Computed values

r²SCAN run on cubic diamond (C), Ge_C center finished: distance from the Ge atom to its nearest neighbour, C (charge 0) = 1.77 Å, displacement of the Ge atom from the lattice site (charge 0) = 0.00 Å